ωB97M-V//r2SCAN+rVV10 run on amorphous SiO2 with 4.1 OH per nm², reaction [C5H9O2]* + Hf(NMe2)4 → NMe2* + [C5H9O2]Hf(NMe2)3 (Hf(NMe2)4 = tetrakis(dimethylamido)hafnium) at a full inhibitor layer of pivalic acid (bound by tBuCOOH + OH* → C5H9O2* + H2O; 2.8 per nm²), 1.45 nm² cell (remark: not checked against measurements; an unconfirmed saddle; one patch of a glass that a learned potential made; the slab has a lower form) finished: transition-state energy referenced to the reactants at infinite separation = 0.49 eV, ΔE‡ (from the adsorbed state) = 1.33 eV
optB88-vdW//r2SCAN+rVV10 run on amorphous Si3N4 with 4.3 NH2 and 4.3 NH per nm², reaction [C2F3O2]* + Ru(EtCp)2 → EtCp* + [C2F3O2]Ru(EtCp) (Ru(EtCp)2 = bis(ethylcyclopentadienyl)ruthenium) at a full inhibitor layer of CF3COOH (bound by CF3COOH + NH2* → C2O2F3* + NH3; 3.4 per nm²), 1.16 nm² cell (remark: not checked against measurements; a structure isn't fully relaxed; from a constrained structure, not a true saddle; its edge-sharing tetrahedra may be unusually reactive; one patch of a glass that a learned potential made; other bonds change too; the slab has a lower form) finished: transition-state energy referenced to the reactants at infinite separation = 4.74 eV, ΔE‡ (from the adsorbed state) = 5.70 eV
rev-vdW-DF2//r2SCAN+rVV10 run on Ru (0001), bare, reaction Ru(EtCp)(dmpd) → C14H19Ru* + H* (by C-H scission; Ru(EtCp)(dmpd) = (2,4-dimethylpentadienyl)(ethylcyclopentadienyl)ruthenium) at a full inhibitor layer of bis(dimethylamino)dimethylsilane (bound by SiMe2(NMe2)2 → SiC6H17N2* + ½ H2; 1.9 per nm²), less one molecule per cell,, 1.57 nm² cell (remark: not checked against measurements; an unconfirmed saddle) finished: transition-state energy referenced to the reactants at infinite separation = -0.52 eV, ΔE‡ (from the adsorbed state) = 0.56 eV, ΔETS, inhibited minus uninhibited surface, each at its best site = 0.64 eV
r2SCAN+rVV10 run on W (110), bare, reaction [C2H5S]* + Mo(CO)6 → [C2H5S]Mo(CO)5* + CO at a full inhibitor layer of ethanethiol (bound by EtSH → C2H5S* + ½ H2; 6.1 per nm²), less one molecule per cell,, 1.48 nm² cell (remark: not checked against measurements; an unconfirmed saddle; other bonds change too) finished: transition-state energy referenced to the reactants at infinite separation = 0.08 eV, ΔE‡ (from the adsorbed state) = 0.56 eV
ωB97M-V//r2SCAN+rVV10 run on amorphous HfO2 with 6.7×10¹⁴ OH/cm², reaction O-H* + Hf(NMe2)4 → O-Hf(NMe2)3* + HNMe2 (Hf(NMe2)4 = tetrakis(dimethylamido)hafnium) at a full inhibitor layer of methoxytrimethylsilane (bound by SiMe3(OMe) + H* → SiC3H9* + CH4O; 2.5 per nm²), 1.19 nm² cell (remark: not checked against measurements; a surface atom is drawn up, over an unknown barrier; one patch of a glass that a learned potential made; the top may be a constrained point on the way into the layer) finished: transition-state energy referenced to the reactants at infinite separation = 0.65 eV, ΔE‡ (from the adsorbed state) = 1.70 eV, ΔETS, inhibited minus uninhibited surface, each at its best site = 2.78 eV
optB88-vdW//r2SCAN+rVV10 run on Cu (111), bare, reaction [C2F3O2]* + Ru(tmm)(CO)3 → [C2F3O2]Ru(tmm)(CO)2* + CO (Ru(tmm)(CO)3 = tricarbonyl(trimethylenemethane)ruthenium) at a full inhibitor layer of CF3COOH (bound by CF3COOH → C2O2F3* + ½ H2; 6.1 per nm²), 1.48 nm² cell (remark: not checked against measurements; a higher saddle may lie on the way; a spectator ligand has slipped on or left its metal) finished: transition-state energy referenced to the reactants at infinite separation = 2.07 eV, ΔE‡ (from the adsorbed state) = 2.51 eV
ωB97M-V//r2SCAN+rVV10 run on amorphous Al2O3 with 7.2×10¹⁴ OH/cm², reaction O-H* + MoO2Cl2 → O-MoO2Cl* + HCl at a full inhibitor layer of butylphosphonic acid (bound by BuPO3H2 + OH* → PC4H10O3* + H2O; 5.4 per nm²), less one molecule per cell,, 1.11 nm² cell (remark: not checked against measurements; a higher saddle may lie on the way; one patch of a glass that a learned potential made; the reference layer relaxed to a lower form; the slab has a lower form) finished: transition-state energy referenced to the reactants at infinite separation = -0.42 eV, ΔE‡ (from the adsorbed state) = 0.95 eV